Rb2Al2As2O7 in Imm2, point defect N_O (3-fold site), 7.14% N doping / r2SCAN+D3(BJ) / total spin moment ms of the cell: 1 Bohr magnetons / maximum local spin moment: 0.564 Bohr magnetons
h-MgO, neutral point defect Mg_i, calculated in a cell of 32 atoms / PBEsol (remark: doubtful) / total spin moment ms of the cell: 0.295 Bohr magnetons / maximum local spin moment: 0.004 Bohr magnetons